{"compound": "Ga5AlSbAs5", "space_group": "No. 3", "method": "r²SCAN", "electron effective mass m* [m_0]": 0.06}
{"compound": "Cr2SiO4", "space_group": "No. 43", "system": "B substituting for Si (B_Si), substituted fraction x = 1/4", "method": "PBEsol", "total magnetic moment per cell [μB]": 1, "highest spin moment of any atom [μB]": 3.926}
{"compound": "ordered Cd0.5Zn0.5Se", "space_group": "No. 160", "system": "Au substituting for Cd (Au_Cd), substituted fraction x = 1/7", "method": "PBEsol", "remark": "doubtful: it includes the strain energy of another functional's geometry", "substitution energy E_sub [eV]": 1.9}
{"compound": "Zr3CP", "space_group": "No. 161", "method": "PET-OMAD-S (machine-learned potential)", "elastic modulus C44 [GPa]": 90.40, "max. Γ phonon freq. (computed cell) [1/cm]": 521.7}